CdZnTe2 (space group Cm), (010) surface, 6.6 Å film
functional: GGA-PBE
calculated smallest direct gap: 1.671 eV

GeSiCSn (space group R3m), (112̄0) face, film thickness 7.5 Å
functional: PBE+D3
calculated smallest direct gap: 0.260 eV

MgO, slab model of the (001) surface, ~8 Å thick, outermost Mg replaced by Cd
functional: GGA-PBE
calculated smallest direct gap: 1.648 eV

BeGeAs₂ (space group R3m), (112̄0) face, film thickness 7.6 Å
functional: LDA
calculated smallest direct gap: 0.630 eV